BaO4 (100) (C2/c, #15), 4.9 Å thick film; DFT (PBEsol); E_surf: 0.31 J/m^2
SrCo2Ga2 (100) (I4/mmm, #139), 6.2 Å thick film; DFT (PBEsol); E_surf: 1.46 J/m^2